1. zinc-blende InAs [F-43m]: G₀W₀@HSE06, with HSE06's spin-orbit coupling inversion energy by G0W0 with spin-orbit coupling (negative if inverted) 0.41 eV, calculated gap at the same point by G0W0 without spin-orbit coupling 0.53 eV